{"formula": "AuGa₁₅As₁₅I", "sg": "No. 8", "case": "(110) facet", "xc": "r²SCAN", "surface energy per unit area [J/m²]": 0.51}
{"formula": "Fe₈Ga", "sg": "No. 139", "case": "(210) facet", "xc": "r²SCAN", "surface energy per unit area [J/m²]": 2.32}
{"formula": "NbGe", "sg": "No. 198", "case": "(201) facet", "xc": "r²SCAN", "surface energy per unit area [J/m²]": 1.84}
{"formula": "Tc₃Ni", "sg": "No. 194", "case": "(303̄1) facet, nonmagnetic calculation", "xc": "r²SCAN", "surface energy per unit area [J/m²]": 3.09}